Simulation summary

C6H4N2O7 (P21) by r2SCAN+rVV10 shifted to the HSE06 gap -> refractive index in the long-wavelength limit 1.98, high-frequency dielectric constant 3.93, index of refraction n for 589 nm light 2.13, long-wavelength birefringence 0.581, Δn(589 nm) 0.781, V_d 7.3
GaSnBrCl4 (C2/m) by r2SCAN+rVV10 shifted to the HSE06 gap -> refractive index in the long-wavelength limit 1.86, high-frequency dielectric constant 3.48, index of refraction n for 589 nm light 1.93, long-wavelength birefringence 0.057, Δn(589 nm) 0.056, V_d 18
Ca3PdAs2 (Pnma) by r2SCAN shifted to the HSE06 gap -> refractive index in the long-wavelength limit 3.39, high-frequency dielectric constant 11.5, index of refraction n for 589 nm light 3.57, long-wavelength birefringence 0.243, Δn(589 nm) 0.399, direct-transition absorption onset at α = 1 × 10⁴ cm⁻¹ 0.70 eV
Na14Mg2O9 (P-3) by r2SCAN shifted to the HSE06 gap -> refractive index in the long-wavelength limit 1.62, high-frequency dielectric constant 2.62, index of refraction n for 589 nm light 1.66, long-wavelength birefringence 0.007, Δn(589 nm) 0.008, V_d 17
C3H7N4Cl (C2/c) by r2SCAN+rVV10 shifted to the HSE06 gap -> refractive index in the long-wavelength limit 1.71, high-frequency dielectric constant 2.93, index of refraction n for 589 nm light 1.74, long-wavelength birefringence 0.214, Δn(589 nm) 0.229, V_d 38
Ba4MnPu3O12 (Fmm2) by r2SCAN shifted to the HSE06 gap -> refractive index in the long-wavelength limit 2.21, high-frequency dielectric constant 4.90, index of refraction n for 589 nm light 2.35, long-wavelength birefringence 0.144, Δn(589 nm) 0.180, direct-transition absorption onset at α = 1 × 10⁴ cm⁻¹ 2.63 eV
Ba3Lu2WO9 (P-3m1) by r2SCAN shifted to the HSE06 gap -> refractive index in the long-wavelength limit 2.05, high-frequency dielectric constant 4.22, index of refraction n for 589 nm light 2.10, long-wavelength birefringence 0.003, Δn(589 nm) 0.004, V_d 29
Li2PbTeO6 (Pnn2) by r2SCAN shifted to the HSE06 gap -> refractive index in the long-wavelength limit 1.97, high-frequency dielectric constant 3.88, index of refraction n for 589 nm light 2.03, long-wavelength birefringence 0.089, Δn(589 nm) 0.091, V_d 22
La3TiSe6 (Cmc21) by r2SCAN+rVV10 shifted to the HSE06 gap -> refractive index in the long-wavelength limit 2.51, high-frequency dielectric constant 6.30, index of refraction n for 589 nm light 2.42, long-wavelength birefringence 0.079, Δn(589 nm) 0.110, direct-transition absorption onset at α = 1 × 10⁴ cm⁻¹ 1.73 eV
LiCa2IO6 (P21/c) by r2SCAN shifted to the HSE06 gap -> refractive index in the long-wavelength limit 1.82, high-frequency dielectric constant 3.33, index of refraction n for 589 nm light 1.85, long-wavelength birefringence 0.013, Δn(589 nm) 0.014, V_d 49
MgWF6 (R-3) by r2SCAN+U shifted to the HSE06 gap -> refractive index in the long-wavelength limit 1.53, high-frequency dielectric constant 2.33, index of refraction n for 589 nm light 1.55, long-wavelength birefringence 0.005, Δn(589 nm) 0.027, direct-transition absorption onset at α = 1 × 10⁴ cm⁻¹ 2.20 eV
Li5NiF8 (Cmmm) by r2SCAN+U shifted to the HSE06 gap -> refractive index in the long-wavelength limit 1.48, high-frequency dielectric constant 2.19, index of refraction n for 589 nm light 1.50, long-wavelength birefringence 0.105, Δn(589 nm) 0.120, V_d 37
C14H26CdN2O14S2 (P-1) by r2SCAN+rVV10 shifted to the HSE06 gap -> refractive index in the long-wavelength limit 1.74, high-frequency dielectric constant 3.03, index of refraction n for 589 nm light 1.81, long-wavelength birefringence 0.398, Δn(589 nm) 0.521, V_d 12
WCl3 (P1) by r2SCAN+U+rVV10 shifted to the HSE06 gap -> refractive index in the long-wavelength limit 2.53, high-frequency dielectric constant 6.42, index of refraction n for 589 nm light 3.12, long-wavelength birefringence 0.092, Δn(589 nm) 0.439, direct-transition absorption onset at α = 1 × 10⁴ cm⁻¹ 1.08 eV
CdInGaTe2Se2 (C2) by r2SCAN+rVV10 shifted to the HSE06 gap -> refractive index in the long-wavelength limit 2.73, high-frequency dielectric constant 7.47, index of refraction n for 589 nm light 3.13, long-wavelength birefringence 0.052, Δn(589 nm) 0.085, direct-transition absorption onset at α = 1 × 10⁴ cm⁻¹ 1.97 eV
CaYAuTe3 (P21/m) by r2SCAN+rVV10 shifted to the HSE06 gap -> refractive index in the long-wavelength limit 3.10, high-frequency dielectric constant 9.61, index of refraction n for 589 nm light 3.62, long-wavelength birefringence 0.186, Δn(589 nm) 0.439, direct-transition absorption onset at α = 1 × 10⁴ cm⁻¹ 0.89 eV